Cu2O11Ta4 (C2221) / r2SCAN+U / modulus of rigidity 38 GPa / tensile modulus 106 GPa